{"compound": "WMnIr2", "space_group": "P4/mmm", "method": "r2SCAN", "current spin polarisation (positive for majority spin) [%]": 0.00, "lowest plasma frequency ωp along any direction [eV]": 4.80, "ħω_p (largest principal component) [eV]": 5.66, "ρλ product [10⁻¹⁶ Ω m²]": 9.6, "ρ0λ along the optimal transport axis [10⁻¹⁶ Ω m²]": 9.0, "worst-axis ρλ product [10⁻¹⁶ Ω m²]": 11.0}